Calculated properties

[HSE] a regular Ge-Ge bond near the interface of GeO2 on Ge(001), 0.8 Å into the Ge from interface 2, at a site bonded to 3 Ge + 1 O (remark: one site in one model; shallow levels aren't counted): stable charge across the gap of Ge = 0.00 e